Calculated properties

Calculations on Cs3SbBr6 in Fm-3m (element: Sb) with r²SCAN, calibrated yield a ¹²¹Sb isomer shift of -9.90 mm/s.

With r²SCAN+rVV10, calibrated, we obtain for LiRb2SbCl6 in Fm-3m a ¹²¹Sb isomer shift of -10.96 mm/s.